Task: estimate the GGA-PBEsol result for a sheet of ReSSe in P-3m1 (3 layers).
Answer: DOS near E$_{F}$ (about ±0.2 eV) 0.582 states/eV per atom

Q: What does MACE-MPA-0 (machine-learned potential) give for a β-molybdenum monoboride(001) slab in Cmcm, orthorhombic (film thickness 6.1 Å)?
A: The E$_{surf}$ is 3.21 J m⁻².

Q: What does r2SCAN+rVV10 give for a freestanding sheet of Sn$_{2}$SSe in Amm2, orthorhombic (1-layer slab)?
A: The average electron effective mass is 0.14 mₑ.

As measured, GaSe (phase not stated) has a hole mass of 0.5 m_e (density-of-states, approximate value, p-type, Hall constant).
Task: estimate the r2SCAN+D3(BJ) result for GaSe in C2/m.
Answer: harmonic mean of the directional hole effective masses 0.321 mₑ

Task: estimate the GGA-PBE result for the (11-20) surface of ScAgS2 in R3m (7.4 Å film).
Answer: ionization potential 5.66 eV

Task: estimate the BLYP result for the (110) surface of RuRhAl2 in P4/mmm (8.4 Å film) (remark: doubtful: it includes the strain energy of another functional's geometry).
Answer: E$_{surf}$ 1.48 J m⁻²

Q: What does r2SCAN meta-GGA give for a ZrGa2-type TiAl$_{2}$(010) slab (film thickness 12.1 Å) (remark: doubtful: it includes the strain energy of another functional's geometry)?
A: The E$_{surf}$ is 1.71 J m⁻².

Task: estimate the GGA-PBE result for InGa$_{3}$P$_{2}$As$_{2}$ in Pm, monoclinic (remark: doubtful: it includes the strain energy of another functional's geometry).
Answer: ΔE$_{mix}$ vs. Pmn21 In$_{2}$PAs and Pmn21 Ga$_{2}$PAs 12.15 meV atom⁻¹